First-principles data

r2SCAN meta-GGA run on zirconium titanium arsenide Zr6TiAs2 [P-62m] finished: ε2 at 0.5 eV excluding the intraband (Drude) term = 68, ε2 at 0.75 eV excluding the intraband (Drude) term = 65, ε2 at 1 eV excluding the intraband (Drude) term = 53, ε2 at 1.25 eV excluding the intraband (Drude) term = 36, ε2 at 1.5 eV excluding the intraband (Drude) term = 34, ε2 at 2 eV excluding the intraband (Drude) term = 26
r2SCAN meta-GGA run on zirconium platinum phosphide ZrPt5P [P4/mmm] finished: ε2 at 3 eV excluding the intraband (Drude) term = 20, ε2 at 5 eV excluding the intraband (Drude) term = 13
r2SCAN meta-GGA run on intermetallic Ca3NiZn3 [C2/m] finished: ε2 at 0.5 eV excluding the intraband (Drude) term = 84, ε2 at 0.75 eV excluding the intraband (Drude) term = 42, ε2 at 1 eV excluding the intraband (Drude) term = 31, ε2 at 1.25 eV excluding the intraband (Drude) term = 22, ε2 at 1.5 eV excluding the intraband (Drude) term = 19, ε2 at 2 eV excluding the intraband (Drude) term = 11
r2SCAN meta-GGA run on barium iridium copper antimonide Ba2Ir3CuSb4 [P-4m2] finished: ε2 at 3 eV excluding the intraband (Drude) term = 6.6, ε2 at 5 eV excluding the intraband (Drude) term = 8.3
r2SCAN meta-GGA run on Y5Mg4Al4 [I4/m] finished: ε2 at 0.5 eV excluding the intraband (Drude) term = 74, ε2 at 0.75 eV excluding the intraband (Drude) term = 54, ε2 at 1 eV excluding the intraband (Drude) term = 47, ε2 at 1.25 eV excluding the intraband (Drude) term = 32, ε2 at 1.5 eV excluding the intraband (Drude) term = 20, ε2 at 2 eV excluding the intraband (Drude) term = 15
r2SCAN meta-GGA run on YbPd2SiP [I4mm] finished: ε2 at 0.5 eV excluding the intraband (Drude) term = 63, ε2 at 0.75 eV excluding the intraband (Drude) term = 40, ε2 at 1 eV excluding the intraband (Drude) term = 21, ε2 at 1.25 eV excluding the intraband (Drude) term = 17, ε2 at 1.5 eV excluding the intraband (Drude) term = 15, ε2 at 2 eV excluding the intraband (Drude) term = 13
r2SCAN meta-GGA run on intermetallic W2Be17 [R-3m] finished: ε2 at 3 eV excluding the intraband (Drude) term = 13, ε2 at 5 eV excluding the intraband (Drude) term = 12
r2SCAN meta-GGA run on MoRu3Ga2 [P4/mmm] finished: ε2 at 0.5 eV excluding the intraband (Drude) term = 24, ε2 at 0.75 eV excluding the intraband (Drude) term = 15, ε2 at 1 eV excluding the intraband (Drude) term = 16, ε2 at 1.25 eV excluding the intraband (Drude) term = 22, ε2 at 1.5 eV excluding the intraband (Drude) term = 23, ε2 at 2 eV excluding the intraband (Drude) term = 26
r2SCAN meta-GGA run on intermetallic CaCu4Al6 [P-6m2] finished: ε2 at 0.5 eV excluding the intraband (Drude) term = 108, ε2 at 0.75 eV excluding the intraband (Drude) term = 75, ε2 at 1 eV excluding the intraband (Drude) term = 48, ε2 at 1.25 eV excluding the intraband (Drude) term = 34, ε2 at 1.5 eV excluding the intraband (Drude) term = 34, ε2 at 2 eV excluding the intraband (Drude) term = 28
r2SCAN meta-GGA run on La4IrPtAg2 [P2/m] finished: ε2 at 3 eV excluding the intraband (Drude) term = 9.8, ε2 at 5 eV excluding the intraband (Drude) term = 6.4
r2SCAN meta-GGA run on intermetallic Sr2Cu2In [Cmmm] finished: ε2 at 3 eV excluding the intraband (Drude) term = 9.0, ε2 at 5 eV excluding the intraband (Drude) term = 3.0
r2SCAN meta-GGA run on intermetallic Sr6Rh2Pd [P-31m] finished: ε2 at 3 eV excluding the intraband (Drude) term = 5.9, ε2 at 5 eV excluding the intraband (Drude) term = 1.9